Calculated properties

1. TiS3 [P21/m]: r2SCAN+rVV10 calculated density 3.22 g/cc, formation energy ΔEcp relative to the most competing phases -25 meV atom⁻¹, crystal binding energy relative to isolated atoms 4.70 eV atom⁻¹; vs expt.: density = 3.25 g/cm³ (x-ray)